Relaxed structures from a DFT study of these cases:
- H2 adsorbed on methylated amorphous SiO2 (a model of SiOCH), with 2.8 Si-CH3 and 1.4 OH per nm², carrying the product of O-H* + Ru(EtCp)(NC4H4) → O-Ru(EtCp)* + pyrrole
- the reaction Ru(EtCp)* + H2 → RuH(EtCp)* + H* (with that H on an atom that held the fragment) on methylated amorphous SiO2 (a model of SiOCH), with 2.8 Si-CH3 and 1.4 OH per nm², carrying the product of O-H* + Ru(EtCp)(NC4H4) → O-Ru(EtCp)* + pyrrole
- the reaction Ru(EtCp)* + H2 → RuH* + EtCpH on methylated amorphous SiO2 (a model of SiOCH), with 2.8 Si-CH3 and 1.4 OH per nm², carrying the product of O-H* + Ru(EtCp)(NC4H4) → O-Ru(EtCp)* + pyrrole

They can include metastable forms and reference structures, such as a clean host or a free molecule. Learned potentials proposed many of the starting structures, and made any amorphous part.

A slab (C11H28O56RuSi29), relaxed in r2SCAN+rVV10 with the first 34 atoms held:
125
Lattice="12.0481 0 0 -0.1842 12.0409 0 0 0 30" pbc="T T F"
H 6.495 8.504 6
H 1.397 2.37 6.221
H 5.891 4.253 6.189
H 11.44 11.547 6.236
O 0.269 11.59 6.618
O 0.771 2.226 6.933
O 8.161 3.645 7.092
H 10.634 4.226 7.212
Si 6.606 3.958 7.436
Si 6.571 8.685 7.449
Si 0.771 0.764 7.654
O 7.192 10.182 7.744
H 2.94 4.14 7.884
Si 9.444 3.98 8.027
O 5.941 2.668 8.148
O 7.549 7.546 8.092
O 5.076 8.57 8.086
O 2.237 0.405 8.21
O 6.488 5.182 8.481
O 9.145 0.083 8.704
O 11.695 0.874 8.784
O 9.067 5.368 8.81
O 3.884 10.753 8.875
O 9.703 2.679 8.951
Si 7.654 6.183 8.968
Si 7.948 10.878 9
Si 3.326 0.06 9.346
Si 10.2 1.178 9.301
Si 4.285 9.267 9.312
O 8.806 9.659 9.647
O 2.968 8.441 9.835
O 6.863 11.426 10.101
O 5.329 9.28 10.562
O 2.308 11.819 10.685
Si 3.015 4.3 9.332
O 3.01 5.895 9.466
O 4.472 1.165 9.662
Si 5.368 2.515 9.672
O 4.385 3.747 9.989
O 1.804 3.608 10.163
O 7.303 6.466 10.514
Si 2.85 7.023 10.58
O 6.531 2.625 10.819
O 10.322 1.084 10.902
Si 9.205 9.48 11.211
O 1.411 6.792 11.296
O 11.726 3.255 11.541
O 10.684 10.025 11.472
O 4.138 7.028 11.581
Si 1.295 3.318 11.675
O 9.02 7.966 11.719
Si 7.096 11.466 11.713
Si 10.463 2.329 11.929
O 9.039 3.157 11.861
Si 7.676 7.089 11.95
Si 4.972 8.397 11.914
Si 7.581 2.412 12.042
Si 2.002 0.3 12.13
O 7.932 0.845 12.067
O 8.177 10.348 12.095
O 1.976 1.935 12.221
O 0.31 11.847 12.323
O 6.41 7.963 12.518
O 1.67 4.577 12.663
O 5.864 11.26 12.74
Si 1.147 6.129 12.759
Si 11.431 10.617 12.777
O 3.974 9.241 12.864
O 7.996 5.953 13.027
O 0.295 9.374 13.267
O 2.738 11.617 13.255
O 10.747 1.822 13.417
O 11.682 6.147 13.351
O 7.089 2.754 13.551
H 9.243 3.879 13.777
O 1.917 7.174 13.755
Si 3.352 10.276 13.944
O 10.391 11.239 13.863
Si 1.125 8.495 14.343
Si 5.972 11.24 14.404
Si 10.346 0.696 14.518
O 9.183 4.294 14.647
Si 8.49 5.773 14.569
H 7.063 9.105 14.702
H 8.277 10.377 14.723
O 6.23 0.721 14.928
O 8.789 0.998 14.855
Si 7.396 1.851 14.917
Si 11.274 6.515 14.924
O 9.682 6.834 14.942
O 2.268 9.502 14.883
O 4.528 10.717 14.938
C 7.272 10.118 15.047
H 6.226 5.425 15.423
O 0.032 7.89 15.37
H 3.384 0.87 15.451
H 2.452 3.399 15.558
H 11.551 4.188 15.72
C 7.079 6.04 15.714
H 6.771 7.086 15.667
O 11.269 0.84 15.812
C 11.825 5.184 16.068
H 7.241 10.125 16.139
H 0.864 5.241 16.166
C 2.927 1.34 16.309
C 2.439 2.684 16.368
C 7.233 2.758 16.503
H 6.302 3.324 16.547
Ru 0.857 1.344 16.689
H 8.07 3.42 16.702
H 7.335 5.815 16.75
H 3.114 10.801 17.026
H 11.398 5.329 17.063
H 7.193 2 17.291
C 2.684 0.706 17.573
C 1.898 2.889 17.679
C 2.836 11.337 17.933
H 1.413 3.786 18.033
H 0.83 10.528 18.012
C 2.052 1.677 18.413
H 3.732 11.355 18.567
C 1.713 10.593 18.65
H 2.026 9.578 18.9
H 1.688 1.502 19.414
H 1.422 11.09 19.577

A slab (C4H20O56RuSi29), relaxed in r2SCAN+rVV10 with the first 34 atoms held:
110
Lattice="12.0481 0 0 -0.1842 12.0409 0 0 0 30" pbc="T T F"
H 6.495 8.504 6
H 1.397 2.37 6.221
H 5.891 4.253 6.189
H 11.44 11.547 6.236
O 0.269 11.59 6.618
O 0.771 2.226 6.933
O 8.161 3.645 7.092
H 10.634 4.226 7.212
Si 6.606 3.958 7.436
Si 6.571 8.685 7.449
Si 0.771 0.764 7.654
O 7.192 10.182 7.744
H 2.94 4.14 7.884
Si 9.444 3.98 8.027
O 5.941 2.668 8.148
O 7.549 7.546 8.092
O 5.076 8.57 8.086
O 2.237 0.405 8.21
O 6.488 5.182 8.481
O 9.145 0.083 8.704
O 11.695 0.874 8.784
O 9.067 5.368 8.81
O 3.884 10.753 8.875
O 9.703 2.679 8.951
Si 7.654 6.183 8.968
Si 7.948 10.878 9
Si 3.326 0.06 9.346
Si 10.2 1.178 9.301
Si 4.285 9.267 9.312
O 8.806 9.659 9.647
O 2.968 8.441 9.835
O 6.863 11.426 10.101
O 5.329 9.28 10.562
O 2.308 11.819 10.685
Si 3.008 4.304 9.341
O 3.009 5.899 9.487
O 4.478 1.163 9.667
Si 5.373 2.516 9.678
O 4.377 3.74 9.991
O 1.79 3.636 10.185
O 7.302 6.482 10.51
Si 2.858 7.031 10.601
O 6.542 2.645 10.828
O 10.326 1.063 10.903
Si 9.222 9.473 11.197
O 1.438 6.806 11.35
O 10.726 9.993 11.367
O 11.726 3.22 11.597
O 4.15 7.041 11.596
Si 1.292 3.329 11.7
O 9.027 7.968 11.728
Si 7.109 11.456 11.714
O 9.073 3.12 11.917
Si 7.671 7.101 11.948
Si 4.977 8.415 11.923
Si 10.483 2.266 11.975
Si 2.028 0.319 12.129
O 7.926 0.843 12.054
Si 7.59 2.409 12.056
O 8.231 10.373 12.087
O 1.993 1.948 12.219
O 0.335 11.843 12.317
O 6.421 7.99 12.519
Si 11.549 10.517 12.645
O 1.635 4.586 12.699
Si 1.14 6.142 12.805
O 5.896 11.229 12.755
O 0.519 9.278 12.921
O 3.975 9.263 12.863
O 7.964 5.943 13.01
O 2.776 11.662 13.251
O 10.798 1.681 13.439
O 11.655 6.213 13.355
O 7.121 2.739 13.575
H 9.267 3.92 13.729
O 10.445 11.033 13.782
O 1.89 7.153 13.857
Si 3.381 10.321 13.941
Si 1.148 8.574 14.244
Si 5.995 11.219 14.424
Si 10.365 0.543 14.518
Si 8.476 5.777 14.549
O 9.261 4.343 14.599
H 8.267 10.245 14.682
O 8.812 0.897 14.791
H 6.983 9.052 14.794
O 6.264 0.702 14.939
Si 7.45 1.801 14.915
Si 11.207 6.663 14.89
O 9.611 6.909 14.9
O 2.265 9.559 14.851
O 4.546 10.719 14.954
C 7.266 10.07 15.066
O -0.107 8.148 15.214
H 6.25 5.301 15.435
Ru 11.291 10.341 15.592
C 7.07 5.964 15.712
H 6.702 6.991 15.669
O 11.274 0.301 15.798
H 11.458 4.475 15.957
H 9.976 9.62 15.973
H 0.869 5.462 16.153
C 11.825 5.482 16.152
H 7.301 10.137 16.156
C 7.408 2.695 16.513
H 6.484 3.26 16.632
H 8.257 3.358 16.65
H 7.356 5.757 16.744
H 11.498 5.784 17.15
H 7.433 1.932 17.296

A slab (C4H20O56RuSi29), relaxed in r2SCAN+rVV10 with the first 34 atoms held:
110
Lattice="12.0481 0 0 -0.1842 12.0409 0 0 0 30" pbc="T T F"
H 6.495 8.504 6
H 1.397 2.37 6.221
H 5.891 4.253 6.189
H 11.44 11.547 6.236
O 0.269 11.59 6.618
O 0.771 2.226 6.933
O 8.161 3.645 7.092
H 10.634 4.226 7.212
Si 6.606 3.958 7.436
Si 6.571 8.685 7.449
Si 0.771 0.764 7.654
O 7.192 10.182 7.744
H 2.94 4.14 7.884
Si 9.444 3.98 8.027
O 5.941 2.668 8.148
O 7.549 7.546 8.092
O 5.076 8.57 8.086
O 2.237 0.405 8.21
O 6.488 5.182 8.481
O 9.145 0.083 8.704
O 11.695 0.874 8.784
O 9.067 5.368 8.81
O 3.884 10.753 8.875
O 9.703 2.679 8.951
Si 7.654 6.183 8.968
Si 7.948 10.878 9
Si 3.326 0.06 9.346
Si 10.2 1.178 9.301
Si 4.285 9.267 9.312
O 8.806 9.659 9.647
O 2.968 8.441 9.835
O 6.863 11.426 10.101
O 5.329 9.28 10.562
O 2.308 11.819 10.685
Si 3.006 4.302 9.343
O 2.997 5.896 9.497
O 4.478 1.163 9.667
Si 5.375 2.516 9.68
O 4.377 3.74 9.991
O 1.789 3.632 10.188
O 7.304 6.48 10.511
Si 2.854 7.034 10.606
O 6.544 2.644 10.832
O 10.328 1.061 10.904
Si 9.229 9.467 11.19
O 10.74 9.978 11.33
O 1.432 6.824 11.36
O 11.728 3.213 11.61
O 4.146 7.043 11.599
Si 1.293 3.33 11.705
O 9.032 7.964 11.726
Si 7.114 11.449 11.714
O 9.078 3.111 11.928
Si 7.673 7.102 11.949
Si 4.975 8.417 11.924
Si 10.488 2.253 11.99
Si 2.029 0.324 12.127
O 7.928 0.837 12.053
Si 7.594 2.403 12.061
O 8.236 10.365 12.081
O 2.002 1.953 12.225
O 0.333 11.854 12.289
O 6.42 7.991 12.518
Si 11.515 10.55 12.616
O 1.632 4.596 12.698
Si 1.137 6.151 12.812
O 5.903 11.217 12.757
O 3.967 9.263 12.862
O 7.968 5.953 13.019
O 0.451 9.32 13.015
O 2.767 11.66 13.254
O 11.659 6.225 13.382
O 10.807 1.671 13.454
O 7.127 2.728 13.581
H 9.265 3.92 13.733
O 10.414 11.046 13.729
O 1.89 7.167 13.86
Si 3.38 10.322 13.944
Si 1.145 8.572 14.276
Si 6.003 11.209 14.427
Si 10.369 0.504 14.512
O 9.271 4.352 14.599
Si 8.48 5.781 14.557
H 8.273 10.225 14.679
O 8.817 0.875 14.787
H 6.982 9.039 14.809
O 6.27 0.691 14.943
Si 7.462 1.785 14.918
Si 11.21 6.655 14.923
O 9.615 6.913 14.923
O 2.261 9.568 14.861
O 4.55 10.713 14.952
C 7.274 10.058 15.071
O -0.092 8.136 15.27
H 6.255 5.295 15.436
C 7.073 5.957 15.72
H 6.703 6.984 15.689
O 11.264 0.277 15.806
Ru 11.362 10.311 15.777
H 11.453 4.456 15.97
H 0.864 5.44 16.179
C 11.82 5.461 16.174
H 7.315 10.133 16.16
H 10.017 9.715 16.266
C 7.428 2.681 16.515
H 6.505 3.246 16.638
H 8.278 3.344 16.646
H 7.359 5.739 16.749
H 11.491 5.756 17.173
H 7.458 1.92 17.299

A slab (C4H20O56RuSi29, net moment 2 μB), relaxed in r2SCAN+rVV10 with the first 34 atoms held:
110
Lattice="12.0481 0 0 -0.1842 12.0409 0 0 0 30" pbc="T T F"
H 6.495 8.504 6
H 1.397 2.37 6.221
H 5.891 4.253 6.189
H 11.44 11.547 6.236
O 0.269 11.59 6.618
O 0.771 2.226 6.933
O 8.161 3.645 7.092
H 10.634 4.226 7.212
Si 6.606 3.958 7.436
Si 6.571 8.685 7.449
Si 0.771 0.764 7.654
O 7.192 10.182 7.744
H 2.94 4.14 7.884
Si 9.444 3.98 8.027
O 5.941 2.668 8.148
O 7.549 7.546 8.092
O 5.076 8.57 8.086
O 2.237 0.405 8.21
O 6.488 5.182 8.481
O 9.145 0.083 8.704
O 11.695 0.874 8.784
O 9.067 5.368 8.81
O 3.884 10.753 8.875
O 9.703 2.679 8.951
Si 7.654 6.183 8.968
Si 7.948 10.878 9
Si 3.326 0.06 9.346
Si 10.2 1.178 9.301
Si 4.285 9.267 9.312
O 8.806 9.659 9.647
O 2.968 8.441 9.835
O 6.863 11.426 10.101
O 5.329 9.28 10.562
O 2.308 11.819 10.685
Si 3.011 4.301 9.343
O 3.003 5.896 9.498
O 4.478 1.163 9.666
Si 5.379 2.513 9.682
O 4.382 3.739 9.992
O 1.793 3.635 10.189
O 7.303 6.474 10.514
Si 2.855 7.034 10.604
O 6.545 2.63 10.839
O 10.332 1.063 10.904
Si 9.232 9.459 11.186
O 10.748 9.959 11.316
O 1.43 6.825 11.357
O 11.728 3.218 11.605
O 4.143 7.046 11.602
Si 1.292 3.331 11.703
O 9.036 7.955 11.72
Si 7.116 11.443 11.713
O 9.08 3.109 11.924
Si 7.674 7.1 11.949
Si 4.975 8.418 11.926
Si 10.491 2.255 11.992
Si 2.026 0.324 12.126
O 7.939 0.826 12.063
Si 7.601 2.393 12.066
O 8.223 10.343 12.072
O 1.998 1.954 12.224
O 0.334 11.848 12.29
O 6.419 7.988 12.517
Si 11.49 10.558 12.612
O 1.63 4.597 12.699
Si 1.142 6.152 12.81
O 5.903 11.219 12.758
O 3.967 9.265 12.867
O 7.976 5.962 13.03
O 0.421 9.33 13.046
O 2.773 11.669 13.251
O 11.672 6.245 13.398
O 10.81 1.686 13.461
O 7.148 2.72 13.591
O 10.344 11.08 13.645
H 9.271 3.926 13.756
O 1.908 7.173 13.849
Si 3.382 10.333 13.942
Si 1.16 8.569 14.266
Si 6.008 11.206 14.426
Si 10.38 0.482 14.486
O 9.288 4.373 14.614
Si 8.495 5.801 14.566
H 8.272 10.216 14.664
O 8.845 0.881 14.829
H 6.981 9.03 14.789
Si 7.482 1.78 14.931
Si 11.224 6.676 14.939
O 9.631 6.936 14.932
O 2.253 9.585 14.859
O 6.292 0.683 14.951
O 4.551 10.719 14.953
C 7.275 10.045 15.059
O -0.058 8.154 15.298
H 6.273 5.316 15.453
O 11.33 0.233 15.748
C 7.093 5.978 15.735
H 6.722 7.005 15.707
Ru 11.401 10.301 15.931
H 11.458 4.477 15.986
H 7.318 10.112 16.149
H 0.873 5.457 16.198
C 11.83 5.481 16.192
H 9.956 9.816 16.26
C 7.426 2.689 16.52
H 6.5 3.252 16.629
H 8.272 3.358 16.652
H 7.383 5.757 16.763
H 11.5 5.777 17.19
H 7.452 1.937 17.312

A slab (C4H20O56RuSi29, net moment 2 μB), relaxed in r2SCAN+rVV10 with the first 34 atoms held:
110
Lattice="12.0481 0 0 -0.1842 12.0409 0 0 0 30" pbc="T T F"
H 6.495 8.504 6
H 1.397 2.37 6.221
H 5.891 4.253 6.189
H 11.44 11.547 6.236
O 0.269 11.59 6.618
O 0.771 2.226 6.933
O 8.161 3.645 7.092
H 10.634 4.226 7.212
Si 6.606 3.958 7.436
Si 6.571 8.685 7.449
Si 0.771 0.764 7.654
O 7.192 10.182 7.744
H 2.94 4.14 7.884
Si 9.444 3.98 8.027
O 5.941 2.668 8.148
O 7.549 7.546 8.092
O 5.076 8.57 8.086
O 2.237 0.405 8.21
O 6.488 5.182 8.481
O 9.145 0.083 8.704
O 11.695 0.874 8.784
O 9.067 5.368 8.81
O 3.884 10.753 8.875
O 9.703 2.679 8.951
Si 7.654 6.183 8.968
Si 7.948 10.878 9
Si 3.326 0.06 9.346
Si 10.2 1.178 9.301
Si 4.285 9.267 9.312
O 8.806 9.659 9.647
O 2.968 8.441 9.835
O 6.863 11.426 10.101
O 5.329 9.28 10.562
O 2.308 11.819 10.685
Si 3.005 4.301 9.343
O 2.996 5.895 9.497
O 4.478 1.163 9.667
Si 5.374 2.517 9.678
O 4.376 3.74 9.991
O 1.788 3.629 10.187
O 7.304 6.482 10.512
Si 2.855 7.034 10.605
O 6.547 2.65 10.825
O 10.324 1.06 10.905
Si 9.235 9.469 11.189
O 10.75 9.969 11.329
O 1.432 6.824 11.359
O 11.73 3.205 11.61
O 4.148 7.043 11.598
Si 1.295 3.324 11.703
O 9.031 7.967 11.728
Si 7.116 11.449 11.713
O 9.08 3.111 11.934
Si 7.671 7.107 11.949
Si 4.974 8.418 11.925
Si 10.488 2.251 11.993
Si 2.031 0.32 12.13
O 7.919 0.842 12.051
Si 7.591 2.409 12.057
O 8.244 10.37 12.077
O 2.008 1.951 12.226
O 0.331 11.86 12.288
O 6.42 7.997 12.519
Si 11.517 10.554 12.617
O 1.629 4.592 12.695
Si 1.131 6.144 12.806
O 5.91 11.207 12.76
O 3.962 9.261 12.86
O 7.965 5.96 13.023
O 0.463 9.334 13.02
O 2.768 11.654 13.257
O 11.651 6.226 13.37
O 10.809 1.671 13.46
O 7.112 2.743 13.572
H 9.269 3.936 13.74
O 10.393 11.051 13.704
O 1.884 7.153 13.861
Si 3.378 10.316 13.95
Si 1.157 8.565 14.266
Si 6.003 11.214 14.428
Si 10.339 0.497 14.494
O 9.275 4.371 14.604
Si 8.48 5.798 14.56
H 8.279 10.252 14.647
O 8.789 0.882 14.756
O 6.247 0.7 14.932
Si 7.439 1.796 14.907
Si 11.21 6.67 14.909
O 9.615 6.938 14.916
H 7.007 9.058 14.853
O 2.268 9.552 14.865
O 4.559 10.697 14.952
C 7.297 10.085 15.082
O -0.107 8.163 15.246
H 6.257 5.32 15.451
C 7.082 5.975 15.733
H 6.717 7.004 15.715
O 11.174 0.233 15.828
Ru 11.2 10.283 15.82
H 11.453 4.485 15.985
H 0.868 5.469 16.172
C 11.824 5.492 16.172
H 7.365 10.191 16.167
C 7.418 2.687 16.505
H 6.501 3.262 16.632
H 8.276 3.341 16.633
H 7.376 5.745 16.757
H 11.503 5.805 17.167
H 7.442 1.926 17.288
H 11.6 10.063 17.334

A slab (C11H28O56RuSi29), relaxed in r2SCAN+rVV10 with the first 34 atoms held:
125
Lattice="12.0481 0 0 -0.1842 12.0409 0 0 0 30" pbc="T T F"
H 6.495 8.504 6
H 1.397 2.37 6.221
H 5.891 4.253 6.189
H 11.44 11.547 6.236
O 0.269 11.59 6.618
O 0.771 2.226 6.933
O 8.161 3.645 7.092
H 10.634 4.226 7.212
Si 6.606 3.958 7.436
Si 6.571 8.685 7.449
Si 0.771 0.764 7.654
O 7.192 10.182 7.744
H 2.94 4.14 7.884
Si 9.444 3.98 8.027
O 5.941 2.668 8.148
O 7.549 7.546 8.092
O 5.076 8.57 8.086
O 2.237 0.405 8.21
O 6.488 5.182 8.481
O 9.145 0.083 8.704
O 11.695 0.874 8.784
O 9.067 5.368 8.81
O 3.884 10.753 8.875
O 9.703 2.679 8.951
Si 7.654 6.183 8.968
Si 7.948 10.878 9
Si 3.326 0.06 9.346
Si 10.2 1.178 9.301
Si 4.285 9.267 9.312
O 8.806 9.659 9.647
O 2.968 8.441 9.835
O 6.863 11.426 10.101
O 5.329 9.28 10.562
O 2.308 11.819 10.685
Si 3.013 4.298 9.331
O 3.009 5.893 9.466
O 4.472 1.164 9.661
Si 5.365 2.515 9.67
O 4.382 3.746 9.989
O 1.801 3.601 10.153
O 7.308 6.462 10.517
Si 2.848 7.023 10.578
O 6.529 2.625 10.815
O 10.321 1.086 10.902
Si 9.204 9.484 11.213
O 1.406 6.793 11.289
O 11.723 3.259 11.535
O 10.68 10.031 11.487
O 4.136 7.028 11.58
Si 1.293 3.316 11.668
O 9.022 7.969 11.718
Si 7.093 11.468 11.714
Si 10.458 2.336 11.922
O 9.033 3.162 11.852
Si 4.972 8.395 11.914
Si 7.578 2.414 12.037
Si 7.68 7.09 11.952
Si 2.001 0.296 12.131
O 7.931 0.848 12.066
O 8.172 10.349 12.096
O 1.968 1.931 12.216
O 0.313 11.836 12.334
O 6.41 7.959 12.517
O 1.678 4.576 12.647
O 5.861 11.266 12.741
Si 1.153 6.125 12.752
Si 11.425 10.617 12.796
O 3.978 9.243 12.863
O 8.012 5.965 13.037
O 0.269 9.366 13.302
O 2.738 11.618 13.258
O 10.734 1.83 13.41
O 11.692 6.136 13.357
O 7.081 2.76 13.543
O 1.925 7.175 13.741
H 9.227 3.875 13.768
Si 3.356 10.277 13.944
O 10.391 11.252 13.883
Si 1.129 8.482 14.35
Si 5.966 11.25 14.405
Si 10.339 0.714 14.522
O 9.167 4.278 14.644
Si 8.503 5.771 14.579
H 7.068 9.12 14.7
H 8.277 10.398 14.724
O 6.22 0.732 14.925
O 8.78 1.011 14.858
Si 7.387 1.862 14.914
Si 11.304 6.479 14.94
O 2.273 9.494 14.881
O 4.527 10.717 14.943
O 9.713 6.803 14.972
C 7.273 10.134 15.047
H 6.227 5.467 15.422
O 0.066 7.85 15.394
H 3.527 1.401 15.591
H 11.448 4.153 15.736
C 7.095 6.056 15.723
H 6.813 7.11 15.689
O 11.264 0.907 15.803
H 0.898 5.055 16.029
C 11.855 5.115 16.047
H 7.24 10.138 16.14
C 3.001 1.285 16.527
C 7.214 2.771 16.498
H 6.296 3.359 16.526
Ru 0.89 1.212 16.699
H 8.061 3.416 16.712
H 2.555 11.108 16.673
H 7.343 5.811 16.756
C 2.584 0.044 17.101
H 11.551 5.302 17.079
H 2.685 3.394 17.209
H 7.142 2.015 17.284
C 2.564 2.336 17.389
H 11.859 10.405 17.716
H 1.337 9.572 18.011
C 1.872 0.32 18.318
C 1.874 1.747 18.489
C 0.527 10.124 18.491
H 0.031 9.446 19.187
C 1.046 11.359 19.22
H 1.379 2.282 19.286
H 0.229 11.852 19.756
H 1.778 11.061 19.982
